indium gallium zinc oxide [R3m], point defect P_{O}, ordered model, O site coordinated by 3 Ga and 1 Zn, charge state +1, P relaxed off-center / r2SCAN + T-matrix (remark: not checked against measurements; the defect's scattering is probably a little low; a charged defect's resonance can depend on the cell's size; the real, disordered material conducts heat much less well) / lowest-lying phonon scattering resonance frequency, phase-shift derived, sharp or broad 2.2 THz
carbon [Fd-3m], point defect Li_{i}, net charge -1 e / PBEsol (partly with r2SCAN force constants) + T-matrix (remark: not checked against measurements; from a small supercell, whose images affect the defect strongly) / lowest-lying phonon scattering resonance frequency, phase-shift derived, sharp or broad 16 THz
2H-aluminum nitride, point defect Mn_{Al}, net charge: +2, number of unpaired electrons: 2 / r2SCAN + T-matrix (remark: not checked against measurements; the defect's scattering is probably a little low; a charged defect's resonance can depend on the cell's size; leaves out scattering by the defect's spin or reorientation) / lowest-lying phonon scattering resonance frequency, phase-shift derived, sharp or broad 6.6 THz
wurtzite BeO [P63mc], C on Be's site, charge +2 / PBEsol (partly with r2SCAN force constants) + T-matrix (remark: not checked against measurements; the defect's scattering is probably a little low; a charged defect's resonance can depend on the cell's size) / lowest-lying phonon scattering resonance frequency, phase-shift derived, sharp or broad 13 THz